Within DFT (r2SCAN), a dilute Nb dopant in Al7 Co1 Cu2 (P4/mnc, No. 128) (remark: it replaces Al) is found to have a dissolution enthalpy under solute-saturated conditions of 2.06 eV and a relaxation volume ΔV_rel of 2.5 Å³ per solute atom.

Within DFT (r2SCAN), the (001) facet of Al1 Au3 Ga4 La2 (P-4m2, No. 115) (outermost layer Au, subsurface 2 Ga) is found to have a WF of 4.7 eV.

A S antisite on the Se site in S5 Sc4 Se1 (C2/m, No. 12) (optimal growth conditions for forming the defect) was studied in r2SCAN with HSE06 band edges, where its energy of formation for net charge 0 with the electron chemical potential at the VBM equals -0.04 eV.

Within DD-RSH-CAM, a native Ca interstitial in double perovskite calcium orthotellurate (remark: further charges may be stable) is found to have a (0/2+) CTL above the VBM of 5.16 eV and a (0/2+) CTL below the CBM of 2.12 eV.